First-principles data

formula; symmetry; system; functional; remark; ²⁹Si a_iso [MHz]; ²⁹Si anisotropic hyperfine parameter b (with A∥ = a + 2b) [MHz]
4H-SiC; P63mc; interstitial Si, 4H polytype, charge +3, spin 1/2, about C3v symmetry, nucleus: Si with 3 C at 1.83 Å and 6 Si at 2.36 to 2.37 Å, part of the defect and with the most spin; r2SCAN on HSE06 geometries; "this charge is never the stable one; the isotropic part lacks core polarization"; -1035; -39.8
Si; -; Al_Si–V_Si center, charge -2, spin 1/2, about C2h symmetry, nucleus: Si with 4 Si at 2.35 to 2.36 Å, 3.97 Å from the atom with the most spin, mean of 4 alike; DD-PBE0 on HSE06 geometries; the isotropic part lacks core polarization; -6.90; -2.10
alpha-quartz SiO2; P3_221, #154; Ag_i, charge +2, spin 1/2, about C2 symmetry, nucleus: Si with 4 O at 1.59 to 1.66 Å, 3.36 Å from the atom with the most spin, mean of 2 alike; PBEsol on HSE06 geometries; the isotropic part lacks core polarization; 2.43; -0.24
beta-Si3N4; P6_3/m, #176; Fe_i, charge +2, spin 2, about Ci symmetry, nucleus: Si with 4 N at 1.70 to 1.77 Å, 2.83 Å from the atom with the most spin, mean of 2 alike, the higher in isotropic coupling's size of 2 such; HSE06 hybrid DFT; the isotropic part lacks core polarization; -0.23; -0.63